compound  space group  system  functional  remark  result
LiZnCl₃  Cmc2₁  2D sheet, 3L  r2SCAN+D3(BJ)  -  directionally averaged hole effective mass (harmonic mean) 4.617 mₑ
CsK2Br3  P-3m1  -  LDA  -  directionally averaged hole effective mass (harmonic mean) 1.418 mₑ
Ca₃PbGe₂O₈  C2  -  r2SCAN  -  directionally averaged hole effective mass (harmonic mean) 1.331 mₑ; arithmetic mean of the Voigt and Reuss shear moduli 34.93 GPa; Hill-averaged Young's modulus 93.31 GPa; frequency of the highest optical mode at Γ in the computed cell 762.2 cm-1; VRH Poisson's ratio 0.336; longitudinal wave velocity of the polycrystalline aggregate 5.360 km s⁻¹
Ag2SeS3  Cc  -  TPSS  -  directionally averaged hole effective mass (harmonic mean) 0.896 mₑ
NiSeS₅F₂  P1  -  rev-vdW-DF2  doubtful  directionally averaged hole effective mass (harmonic mean) 1.290 mₑ
Cu₂SiO₃  Cmc2₁  -  LDA  -  directionally averaged hole effective mass (harmonic mean) 2.810 mₑ
Mg2CdS2Se  Cmc21  -  r2SCAN  -  directionally averaged hole effective mass (harmonic mean) 0.692 mₑ; median ħω of optical transitions 6.821 eV
Li2AgAsSeS3  Cm  -  MVS  -  directionally averaged hole effective mass (harmonic mean) 1.434 mₑ
Sr₂CaPbSe₄  P2/m  -  mBJ  -  directionally averaged hole effective mass (harmonic mean) 0.678 mₑ
Cd₃Hg₂S₃Se₂  C2  -  r2SCAN+rVV10  -  directionally averaged hole effective mass (harmonic mean) 0.174 mₑ
AsSe₂  C2/m  -  r2SCAN+D3(BJ)  -  directionally averaged hole effective mass (harmonic mean) 0.264 mₑ
AuCuGa₂O₄  P6̄m2  -  r2SCAN+D4  -  directionally averaged hole effective mass (harmonic mean) 0.458 mₑ
FrCs3CuBr3  Amm2  -  PBEsol  -  directionally averaged hole effective mass (harmonic mean) 1.732 mₑ; arithmetic mean of the Voigt and Reuss shear moduli 5.06 GPa; Hill-averaged Young's modulus 13.11 GPa; frequency of the highest optical mode at Γ in the computed cell 79.86 cm-1; mixing energy relative to Fr₄CuBr₃ and Cs₄CuBr₃ in the Cmmm structure -0.558 meV/atom; VRH Poisson's ratio 0.297
SnC5Si2  I-4  -  r2SCAN  -  directionally averaged hole effective mass (harmonic mean) 0.430 mₑ; arithmetic mean of the Voigt and Reuss shear moduli 184.2 GPa; Hill-averaged Young's modulus 433.8 GPa; C11 402.2 GPa; C12 127.8 GPa; C13 136.0 GPa
Bi₅SbS₄Te₅  Cm  2D sheet, 1-layer slab  LDA  -  directionally averaged hole effective mass (harmonic mean) 1.124 mₑ
MgTl₂SiTe₄  I4̄2m  -  PBEsol  -  directionally averaged hole effective mass (harmonic mean) 0.371 mₑ; arithmetic mean of the Voigt and Reuss shear moduli 12.75 GPa; Hill-averaged Young's modulus 33.03 GPa; C11 38.46 GPa; C12 18.82 GPa; C13 17.93 GPa
MgHg₂S₃  Imm2  -  revTPSS  -  directionally averaged hole effective mass (harmonic mean) 0.258 mₑ
stannite Cu₂ZnSnS₄  -  -  TASK  -  directionally averaged hole effective mass (harmonic mean) 0.384 mₑ
Ba₂AuS₂Cl  C2/m  -  r2SCAN  doubtful: the cells may differ in a second way, such as a distortion that only some of them made, so their differences needn't come from the stated change  directionally averaged hole effective mass (harmonic mean) 1.801 mₑ
Y2TaBiO8  I-4m2  -  r2SCAN+rVV10  doubtful  directionally averaged hole effective mass (harmonic mean) 2.157 mₑ
Br₄I₃Cl  Imm2  -  rev-vdW-DF2  doubtful  directionally averaged hole effective mass (harmonic mean) 1.467 mₑ
Bi₃Sb₃Se₄S₂Te₃  P1  -  vdW-DF-C09  -  directionally averaged hole effective mass (harmonic mean) 0.820 mₑ
Sr₂PbS₃  C2/c  -  r2SCAN  -  directionally averaged hole effective mass (harmonic mean) 1.100 mₑ; median ħω of optical transitions 5.097 eV
Ti3Pt2NiGe3  Imm2  -  r2SCAN+rVV10  doubtful  directionally averaged hole effective mass (harmonic mean) 0.753 mₑ
ScHOSe  P2₁/m  -  BEEF-vdW  -  directionally averaged hole effective mass (harmonic mean) 0.669 mₑ
CsRbK₂Pt₂Te₄  C2  -  AM05  doubtful  directionally averaged hole effective mass (harmonic mean) 1.108 mₑ
Ca2PbBr6  P-31m  -  r2SCAN  -  directionally averaged hole effective mass (harmonic mean) 0.708 mₑ
At₂Br  C2  2D sheet, 3L  r2SCAN+D3(BJ)  -  directionally averaged hole effective mass (harmonic mean) 1.100 mₑ
SbTeBr  P3m1  -  LAK  -  directionally averaged hole effective mass (harmonic mean) 0.711 mₑ
BiNO₄  Aem2  -  r2SCAN+D3(BJ)-ATM  doubtful  directionally averaged hole effective mass (harmonic mean) 3.918 mₑ
Ga₅P₂As₃  Imm2  -  WC  -  directionally averaged hole effective mass (harmonic mean) 0.133 mₑ
BaSr3Sn2O8  Cm  -  r2SCAN  doubtful  directionally averaged hole effective mass (harmonic mean) 5.104 mₑ